Q: What does PBE0-D3(BJ)//ωB97X-D3(BJ) give for gaseous MoCl(NCMe)2 (name: bis(acetonitrile)chloromolybdenum) (remark: not checked against measurements)?
A: The ionisation energy (vertical) is 6.23 eV, the adiabatic ionization potential is 5.06 eV, the AEA with rearrangement upon electron attachment is 2.31 eV and the vertical detachment energy of the rearranged anion is 2.09 eV.

Task: estimate the CCSD(T)//ωB97X-D3(BJ) result for gaseous GeH3(vinyl) (name: vinylgermane) (remark: not checked against measurements).
Answer: ionisation energy (vertical) 10.39 eV and adiabatic ionization potential 9.77 eV

Task: estimate the ωB97M-V//ωB97X-D3(BJ) result for gaseous GaMe2(CF3) (name: dimethyl(trifluoromethyl)gallium).
Answer: ionisation energy (vertical) 10.37 eV

Q: What does CCSD(T)//ωB97X-D3(BJ) give for gaseous EtCp (name: ethylcyclopentadienyl radical) (remark: not checked against measurements)?
A: The ionisation energy (vertical) is 8.08 eV, the vertical first electron affinity is 1.47 eV and the VDE (anion) is 1.91 eV.

Task: estimate the CCSD(T)//ωB97X-D3(BJ) result for gaseous GaOF (name: fluorooxogallium) (remark: not checked against measurements).
Answer: ionisation energy (vertical) 10.98 eV, adiabatic ionization potential 10.74 eV, vertical first electron affinity 0.89 eV, adiabatic electron affinity Eea 1.67 eV and VDE (anion) 2.61 eV

Task: estimate the ωB97M-V//ωB97X-D3(BJ) result for gaseous AlBr3 (name: aluminium tribromide).
Answer: ionisation energy (vertical) 10.88 eV and adiabatic ionization potential 10.43 eV

Q: What does PBE0-D3(BJ)//ωB97X-D3(BJ) give for gaseous Pd(PF3) (name: (trifluorophosphine)palladium) (remark: not checked against measurements)?
A: The ionisation energy (vertical) is 8.77 eV, the adiabatic ionization potential is 8.43 eV, the vertical first electron affinity is 0.61 eV, the adiabatic electron affinity Eea is 0.72 eV and the VDE (anion) is 0.80 eV.

Task: estimate the PBE0-D3(BJ)//ωB97X-D3(BJ) result for gaseous TiCp(OMe) (name: (cyclopentadienyl)(methoxo)titanium) (remark: not checked against measurements).
Answer: ionisation energy (vertical) 6.05 eV and adiabatic ionization potential 5.94 eV